Calculated properties

r2SCAN run on tetragonal K2Na8O5 in I4/m finished: formation energy = -1.28 eV per atom
r2SCAN run on half-Heusler YPtSb finished: formation energy = -1.36 eV per atom
r2SCAN run on orthorhombic Ti2NbMoCu2 in Pmma finished: formation energy = -0.12 eV per atom
r2SCAN+rVV10 run on tetragonal BaTe2O7 in I4/mmm, spin polarization neglected finished: formation energy = -1.28 eV per atom